Calculated properties

compound; space group; case; theory; remark; result; lab value
IrAgCu2Al4; P3m1; neutral O interstitial, 32-atom cell, from the pure elements; DFT (PBEsol); -; ΔEf -2.39 eV; -
trigonal ordered Hf0.5Zr1.5N; P-3m1, #164; neutral N vacancy (VN) (next to 6 Zr), 36-atom supercell; DFT (r2SCAN); -; "average outward breathing displacement of the defect's nearest neighbours 0.064 angstrom; largest host-atom relaxation distance 0.064 angstrom"; -
TiPt2Se3Te3; P3m1; Br substituting for Te (site 3 of 3), 1 in 12; r²SCAN+D3(BJ); -; substitutional energy 0.13 eV; -
monoclinic Au3In4; C2/m, #12; neutral In vacancy (VIn) (10-fold site), 28-atom supercell; DFT (PBEsol); -; density of states N(E) averaged over approximately EF ± 0.4 eV 0.370 states/eV per atom; -
cubic CsK2Sb; -; Sb-site Se (SeSb), 1 out of 8; hybrid DFT (HSE06); -; "calculated largest Eg near the Fermi energy 1.259 eV; calculated ε(lowest unoccupied) − ε(highest occupied) 0.000 eV"; undoped CsK2Sb (Fm-3m): band gap = 1.0 eV
hexagonal Ti4AuGaC2; P-6m2, #187; -; MACE-MPA-0 (machine-learned potential); -; "GH 64.08 GPa; isotropic Young's modulus in the Voigt–Reuss–Hill (VRH) scheme 166.7 GPa; elastic modulus C11 241.4 GPa; elastic modulus C12 94.88 GPa; elastic modulus C13 87.47 GPa; elastic modulus C33 232.9 GPa"; -
CdZn2Te3; Imm2; (010) surface, 6.6 Å film; vdW-DF2; doubtful: it includes the strain energy of another functional's geometry; surface energy σ 0.27 J m⁻²; -
monoclinic Ba2ZnO2Cl2; C2/m, #12; neutral Ba vacancy (VBa), 28-atom supercell; EV93; -; "total magnetic moment per cell 1.996 μB; maximum local spin moment 0.491 μB"; -